Calculated properties

beta-manganese(IV) oxide; DFT (r2SCAN); overpotential of oxygen evolution 0.90 V; free energy of the step from OH to O 2.13 eV; free energy of adsorbed OH 1.20 eV; distance from 1.6 eV of the free energy of the step from OH to O 0.53 eV